DFT results

r2SCAN predicts that Ag$_{3}$Be$_{2}$AuSi$_{2}$Se$_{8}$ (space group P-4) has an enthalpy of formation of -0.44 eV atom⁻¹.
r2SCAN predicts that Y$_{2}$O$_{2}$Te (yttrium oxytelluride) (space group P-3m1) has an enthalpy of formation of -3.17 eV atom⁻¹.
r2SCAN gives YBi3Ge3Se9S3 (space group R3c) an enthalpy of formation of -0.58 eV atom⁻¹.
r2SCAN+rVV10 predicts that ordered Ge$_{0.75}$Si$_{0.25}$O$_{2}$ (space group Cmmm) has an enthalpy of formation of -2.15 eV atom⁻¹.
When BaSi2 (Pnma) is measured, the formation enthalpy is -36.6 kcal/mol (298 K). r2SCAN+rVV10 gives EuGe2-type barium disilicide an enthalpy of formation of -0.46 eV atom⁻¹.
r2SCAN predicts that Fe$_{8}$Al (space group I4/mmm) has an enthalpy of formation of -0.07 eV atom⁻¹.
r2SCAN+rVV10 predicts that RbCu$_{2}$NbTe$_{4}$ (space group Ama2) has an enthalpy of formation of -0.56 eV atom⁻¹.
r2SCAN+D4 predicts that GeSb$_{4}$Te$_{4}$ (space group P-3m1) has an enthalpy of formation of -0.07 eV atom⁻¹.
r2SCAN predicts that CdZn3Sb8 (space group C2) has an enthalpy of formation of -0.08 eV atom⁻¹.
r2SCAN predicts that CoIrSb$_{5}$As (space group C2/m) has an enthalpy of formation of -0.26 eV atom⁻¹.
r2SCAN gives In$_{6}$WO$_{12}$ (space group R-3) an enthalpy of formation of -1.65 eV atom⁻¹.
r2SCAN+U gives MgGeWO6 (space group P42nm) an enthalpy of formation of -2.30 eV atom⁻¹.
optB86b-vdW gives Ba$_{3}$BiAu$_{3}$F$_{3}$ (space group R-3m) an enthalpy of formation of -2.00 eV atom⁻¹.
r2SCAN predicts that YTh$_{2}$H$_{6}$ (space group Immm) has an enthalpy of formation of -0.65 eV atom⁻¹.
HSE06 predicts that ZnInGaGeN4 (space group I-4) has an enthalpy of formation of -0.19 eV atom⁻¹.
r2SCAN predicts that LiY$_{2}$Mg$_{2}$AlB$_{12}$ (space group Pnma) has an enthalpy of formation of -0.44 eV atom⁻¹.
r2SCAN+rVV10 predicts that TlSe-type InGaTe2 (space group I4/mcm) has an enthalpy of formation of -0.35 eV atom⁻¹.
r2SCAN+U predicts that brannerite-type zinc metavanadate (space group C2/m) has an enthalpy of formation of -2.20 eV atom⁻¹.
r2SCAN predicts that ReB2-type WB2 (space group P63/mmc) (no spin) has an enthalpy of formation of -0.37 eV atom⁻¹.
PBEsol predicts that Ba12Hf6Zr5TiO36 (space group Pmmm) has an enthalpy of formation of -3.39 eV atom⁻¹.
r2SCAN gives MnAg$_{3}$ (space group Cmmm) an enthalpy of formation of 0.06 eV atom⁻¹.
r2SCAN+rVV10 predicts that La3Sn (space group Pm-3m) has an enthalpy of formation of -0.58 eV atom⁻¹.
r2SCAN+rVV10 gives Rb2Er(SeO3)F3 (space group R3m) an enthalpy of formation of -2.78 eV atom⁻¹.
r2SCAN gives Sc$_{3}$SnN (space group Pm-3m) an enthalpy of formation of -1.29 eV atom⁻¹.
HSE06 predicts that Zn$_{2}$Te$_{7}$O$_{16}$ (space group C2) has an enthalpy of formation of -1.00 eV atom⁻¹.
r2SCAN+rVV10 gives KAg$_{3}$Sn$_{4}$Ge$_{3}$Si$_{3}$As$_{12}$ (space group C2) an enthalpy of formation of -0.08 eV atom⁻¹.
HSE06 gives Li6Zn3Ge3O4N4F4 (space group I-4) an enthalpy of formation of -1.74 eV atom⁻¹.
r2SCAN predicts that ZnBe$_{3}$Te$_{4}$ (space group Pmn2$_{1}$) has an enthalpy of formation of -0.48 eV atom⁻¹.
PBEsol predicts that LiMg$_{6}$N$_{4}$ (space group P-43m) has an enthalpy of formation of -0.40 eV atom⁻¹.
PBEsol predicts that HfIr$_{6}$InB (space group F-43m) has an enthalpy of formation of -0.47 eV atom⁻¹.
r2SCAN predicts that LiO2 (space group P-421m) has an enthalpy of formation of -0.93 eV atom⁻¹.
optB86b-vdW gives BeRuNOF$_{5}$ (space group P-1) an enthalpy of formation of -1.99 eV atom⁻¹.